First-principles data

Compound	Space group	Case	Theory	Result
MgZn3S2Te2	P3m1	-	PET-OMAD-S (machine-learned potential)	heat of formation -0.71 eV per atom
Mo2S2SeTe	P3m1	+2% axial strain in the [0001] direction	PBE+D2	computed bandgap energy 0.29 eV
HfZrW2P4	Pmm2	-	GGA-PBE	computed bandgap energy 0.00 eV
Ti4SiAl3	Cmmm	-	PET-OMAD-S (machine-learned potential)	V/N 15.3 Å3/atom